crystal & symmetry & case & method & volume per atom [Å³/atom] \\
\hline
MgAg$_2$SiS$_4$ & No. 121 & under an applied pressure of 1 GPa & DFT (LDA) & 20 \\